DFT results

r2SCAN predicts that intermetallic SrPdAgIn (No. 160) has a C_abs/V of a small sphere in water (400–700 nm) of 40 μm²/μm³ and a C_abs/V of a small sphere in water (700–1350 nm) of 6.1 μm²/μm³.
r2SCAN predicts that intermetallic Ba₆RhCuAu₂ (No. 146) has a mean atomic volume of 41.7 A^3/atom.
r2SCAN+U gives lithium tungsten fluoride (Li₂WF₆) (No. 136) an electron occupation of the 5d subshell per tungsten atom of 3.3, a band center ε_5d − E_VBM of occupied W states of -4.06 eV, an electron occupation of the 2p subshell per fluorine atom of 5.6 and a band center ε_2p − E_VBM of occupied F states of -5.13 eV.
r2SCAN predicts that BaPd2Sn5 (Immm) has a plasma energy of 4.62 eV, a vF,rms of 7.10 ×10⁵ m/s, a λ × ρ0 of 17.7 ×10⁻¹⁶ Ω m², a lowest Drude plasma frequency of 3.38 eV, a max. plasma freq. of 5.84 eV and a resistivity–mean free path product along the best axis of 11.4 ×10⁻¹⁶ Ω m².
r2SCAN predicts that N7 Si4 Sr1 Yb1 (No. 186) has a magnetization M of 0.08 μ_B/atom.
r2SCAN gives Eu2IrH5 (I4mm) an effective DOS Nv (T = 300 K) of 4.8e+21 cm^-3, a valence-band separation Ev1 − Ev2 within the VBM spin channel of 0.00 eV and an energy spacing ΔE between the α- and β-spin valence-band tops of 0.54 eV.
r2SCAN gives V4C2PS (P-6m2) a heat of formation of -0.81 eV atom⁻¹.
r2SCAN gives As1 La1 O1 Ti1 (No. 129) a spectral position of the reflectivity minimum of 630 nm and a R_min at the reflectivity dip of 21 %.
r2SCAN gives yttrium manganese tin sulfide (Y₆MnSn₂S₁₄) (No. 143) an elastic modulus c11 of 108 GPa, an elastic modulus c12 of 41.6 GPa, an elastic modulus c13 of 48.2 GPa, an elastic modulus c33 of 88.5 GPa, an elastic modulus c44 of 34.9 GPa and an elastic modulus c14 of 3.0 GPa.
r2SCAN gives hafnium zirconium titanium nitride (Hf₂ZrTiN) (No. 123) a magnetization M of 0.00 μ_B/atom.
r2SCAN+rVV10 gives gadolinium indium bromide (GdInBr₆) (No. 5) an electron occupation of the 4p subshell per bromine atom of 5.3 and a band center ε_4p − E_VBM of occupied Br states of -1.30 eV.
HSE06 gives thallium praseodymium dysprosium telluride (Tl₃PrDy₂Te₆) (No. 12) (remark: 4f levels left out) a theoretical direct gap Eg^dir of 1.64 eV, a theoretical band gap including spin-orbit coupling of 0.82 eV and a theoretical SOC-corrected minimum direct gap of 1.43 eV.